DFT results

rev-vdW-DF2 run on reaction Rh(EtCp)(cod)* → Rh(EtCp)* + cod* on Rh(211) precovered with 7.9 O per nm², 1.78 nm² cell, cod: 1,5-cyclooctadiene (remark: the layer rearranges into a higher form than its reference, and a lower one may exist; DFT didn't follow the whole path) finished: Rh-C bond length in the transition state (breaking bond) = 2.92 Å, imaginary frequency of the transition state (magnitude, rigid slab) = 45 cm⁻¹, Bader charge on the adsorbate in the transition state (net) = 0.40 e, change in forward activation energy on including zero-point energy = -0.09 eV